First-principles data

* amorphous iron-zirconium-cobalt-silicon (71 at.% Fe, 14 at.% Zr, 9 at.% Co and 6 at.% Si): DFT-r2SCAN (remark: a learned potential made the glass; some cells are partly ordered) harmonic heat capacity at 500 K 0.407 J/g·K, harmonic heat capacity at 600 K 0.411 J/g·K
* non-crystalline Hf15.2Zr14La9.8O36.6N24.4: r²SCAN+rVV10 (remark: a learned potential made the glass) harmonic heat capacity at 500 K 0.360 J/g·K, harmonic heat capacity at 600 K 0.370 J/g·K